Calculated properties

Task: estimate the HSE06 hybrid DFT result for Mo on Ge's site in rutile GeO2 (space group P42/mnm) (charge 0, spin 1, about D2h symmetry, nucleus: Mo with 6 O at 1.97 to 1.99 Å, part of the defect and with the most spin) (remark: transition-metal guests' couplings missed their lab check; the orbital term is left out, and may be large).
Answer: isotropic ⁹⁵Mo hyperfine coupling a 75.5 MHz and axial ⁹⁵Mo hyperfine coupling b (A∥ = a + 2b) -14.1 MHz